Computed values

When V$_\text{Si}$ in 3C-SiC (space group F$\bar{4}$3m, no. 216) (3C polytype, charge +1, spin 1/2, about C2v symmetry, nucleus: C with 4 Si at 1.88 to 1.89 Å, 2.93 Å from the atom with the most spin, mean of 2 alike) is calculated with HSE06 (remark: a lower, rearranged state exists; the state is in doubt; may be spin-contaminated), the smallest-magnitude principal component of the carbon-13 HFC tensor is 12.1 MHz, the intermediate-magnitude principal value of the ¹³C hyperfine tensor is 12.2 MHz, the largest-magnitude principal value of the ¹³C hyperfine tensor is 24.8 MHz and the core spin-polarisation contribution to the ¹³C Fermi contact term is -4.23 MHz.